Calculated properties

With r²SCAN, we obtain for P on Ge's site next to interstitial H in diamond-cubic Ge in Fd-3m (at the measured lattice, charge 0) an atoms-in-molecules (AIM) charge of one germanium atom 0.8 Å from the defect's center of 0.28 e, a Ge Bader charge (mean of 3 atoms, 2.6 Å from defect centre) of 0.01 e, a Ge Bader charge (mean of 3 atoms, 3.9 Å from defect centre) of 0.17 e, a Ge Bader charge (mean of 3 atoms, 4.1 Å from defect centre) of 0.04 e, an atoms-in-molecules (AIM) charge of one germanium atom 4.6 Å from the defect's center of 0.00 e and a Ge Bader charge (mean of 3 atoms, 4.7 Å from defect centre) of 0.01 e.